At the LDA level, a bilayer of H-MoSTe (S-Mo-Te from the bottom) in AbA AcA stacking (sites lettered from the bottom, anions in capitals) (remark: not checked against measurements; rough, as the gap is nearly or fully closed) shows a relative stacking energy (AbA BaB set to zero) of 86.00 meV per unit cell, a spacing of the atomic planes bounding the van der Waals gap of 3.780 Å and an electrostatic potential step Δφ across the slab (vacuum above minus below) of 2594.4 mV.